Calculated properties

Calculations on thermal ALD of TiSi2 on Si-terminated C54-TiSi2(111) from Ti(CH3)2Cp2, then SiH4 (doses: 10 Pa for 2 s then 100 Pa for 10 s, with 5 s purges) with a mean-field microkinetic model on optB88-vdW//rev-vdW-DF2 (worse than guessing on published processes) (remark: this model missed its lab check; the model has no sink for the precursor's carbon, so any that stays limits growth; saturation is unsure, as dense layers rebuild the surface; no growth of TiSi2, with solid SiC favoured; that may be false, as this functional puts deposition too far uphill) yield a net areal density of Si atoms added per cycle at 100 °C of 0.00 atoms/nm², a net areal density of Ti atoms added per cycle at 100 °C of 0.00 atoms/nm², a net areal density of Si atoms added per cycle at 200 °C of 0.00 atoms/nm², a net areal density of Ti atoms added per cycle at 200 °C of 0.00 atoms/nm², a net areal density of Si atoms added per cycle at 300 °C of 0.00 atoms/nm² and a net areal density of Ti atoms added per cycle at 300 °C of 0.00 atoms/nm².